Q: What does GGA-PBEsol give for Sr2FeO2F2 (space group I4/mmm) (uniaxial strain ε = -2.4% along [110]) (remark: without LO-TO splitting)?
A: The highest optical phonon frequency at Γ is 530 cm-1.

Q: What does r²SCAN give for HgMoN2 (mercury molybdenum nitride) (space group P63mc) (remark: without LO-TO splitting)?
A: The highest optical phonon frequency at Γ is 707 cm-1.